Calculated properties

Within HSE06-D3(BJ)//r2SCAN+rVV10 with a ωB97M-V cluster correction, the reaction O-H* + EtI → O-C2H5* + HI (EtI = iodoethane) on methylated amorphous SiO2 (a model of SiOCH), with 2.8 Si-CH3 and 1.4 OH per nm² (1.45 nm² cell) (remark: r2SCAN+rVV10 missed its lab check on barriers; one patch of a glass that a learned potential made; the slab may have a lower form) is found to have a transition-state energy referenced to the reactants at infinite separation of 1.79 eV.

Within ωB97M-V//r2SCAN+rVV10, the reaction N-H* + HfCp(NMe2)3 → N-Hf(C5H5)(NMe2)2* + HNMe2 (HfCp(NMe2)3 = (cyclopentadienyl)tris(dimethylamido)hafnium) at a full inhibitor layer of pivalic acid (bound by tBuCOOH + NH2* → C5H9O2* + NH3; 3.4 per nm²) on amorphous Si3N4 with surface densities of 4.3 NH2 and 4.3 NH per nm² (1.16 nm² periodic slab model) (remark: not checked against measurements; from a constrained structure, not a true saddle; its edge-sharing tetrahedra may be unusually reactive; one patch of a glass that a learned potential made; the slab has a lower form) is found to have a transition-state energy referenced to the reactants at infinite separation of 9.23 eV, a surface reaction barrier starting from the adsorbed state of 10.10 eV and a shift of the transition-state energy by the inhibitor, inhibited less uninhibited surface, each at its best site of 9.77 eV.